Simulation summary

- (100) Cl4 Cs2 F2 Mn1 surface (I4/mmm), 10.3 Å film: r²SCAN+rVV10 (remark: doubtful: it includes the strain energy of another functional's geometry) surface energy σ 0.18 J m-2
- (010) Ba1 O3 surface (Aea2), 10.7 Å film: PET-OMat-S (machine-learned potential) surface energy σ 0.36 J m-2